HSE06@PBE predicts that the sodium gold sulfide NaAu3S2 (C2/m, no. 12) has a calculated E_gap of 1.82 eV.
DFT (PBE) gives AgInMo2O8 (silver indium molybdate) (I-4, no. 82) (pressure: 5 GPa) a calculated direct band gap of 0.831 eV.
HSE06 hybrid DFT predicts that InGaO3 (R32) has a calculated E_gap of 3.31 eV. In experiments on InGaO3 (β-Ga2O3 type, C2/m), the band gap is 3.3 eV (approximate).
PET-MAD-S 1.6 (machine-learned potential) gives intermetallic Mg2AgCd (Fm-3m, no. 225) a cell volume per atom of 19.1 Å^3/atom.